DFT-r2SCAN gives the neutral point defect Se(Sb) (site 1 of 2) in Sc5Sb4Se (Immm, orthorhombic) (periodic cell with 30 atoms) an average DOS within approximately ±0.4 eV of the Fermi level of 0.350 states/eV per atom.
DFT-HSE06 gives CaMn4Al8 (I4/mmm, tetragonal) (remark: not the ground state; doubtful) an average DOS within approximately ±0.4 eV of the Fermi level of 0.369 states/eV per atom.